ωB97M-V/SMD//B3LYP-D4 gives the second transition state in the aqueous cleavage of the Si-N bond of Si(NH2)3-NHSi(NH2)3 (a cluster model of silicon nitride) by HF (3 further explicit waters, etchant at 1 mol/L, associative path; at this point: H transfer) a bond order (Wiberg) of the Si–N linkage to the departing fragment of 0.58, an IAO partial charge of the central Si of 1.77 e and a q_IAO(leaving N) of -1.03 e. ωB97M-V/SMD//B3LYP-D4 predicts that the fifth intermediate in the aqueous cleavage of the Si-N bond of Si(NH2)3-NH2 (a cluster model of silicon nitride) by water (helped by H2PO4⁻) (3 further explicit waters, etchant at 1 mol/L, associative path; at this point: adduct) has a bond order (Wiberg) of the Si–N linkage to the departing fragment of 0.62, an IAO partial charge of the central Si of 1.71 e and a q_IAO(leaving N) of -0.96 e. ωB97M-V/SMD//B3LYP-D4 predicts that the first activated complex in the rupture of the Si–N bond of Si(NHSiH3)(OH)2–NHSiH3 (a cluster mimicking silicon nitride) by HF2⁻ in aqueous medium (3 further explicit waters, etchant at 1 mol/L, associative path; at this point: Si-F forms) has a bond order (Wiberg) of the Si–N linkage to the departing fragment of 0.54, an IAO partial charge of the central Si of 1.85 e, a q_IAO(leaving N) of -0.98 e and a WBI(Si–F, forming) of 0.12. ωB97M-V/SMD//B3LYP-D4 predicts that the third intermediate in the aqueous cleavage of the Si-N bond of Si(NH2)2F-NHSiH3 (a cluster model of silicon nitride) by HF2⁻ (1 further explicit water, etchant at 1 mol/L, associative path; at this point: adduct) has a bond order (Wiberg) of the Si–N linkage to the departing fragment of 0.61, an IAO partial charge of the central Si of 1.86 e and a q_IAO(leaving N) of -1.21 e.